Calculated properties

Crystal	System	Method	Remark	Reaction energy with each species adsorbed separately [eV]
decomposition of surface-bound NCCN to 2 surface-bound CN fragments on the Mo(321) facet	-	r²SCAN+rVV10//rev-vdW-DF2	not checked against measurements	-1.52
*RuOF → *RuO + *F on Ru(0001) predosed with boron to 23.6 atoms nm⁻²	surface cell area 1.02 nm²	RPBE//rev-vdW-DF2	this method puts whole depositions too far uphill; a pose with a barely broken bond is lower; an adsorbed state may be short-lived; the surface itself rearranges; the layer rearranges into a lower form than its reference; the layer has a lower arrangement that the search missed; the search may have missed a lower arrangement of the layer	-1.10